First-principles data

| Crystal | Case | Method | θ(I–C–I) [deg] |
|---|---|---|---|
| gaseous CBr2I2⁻ | doublet, anion of: dibromodiiodomethane | ωB97X-D3(BJ) | 109 |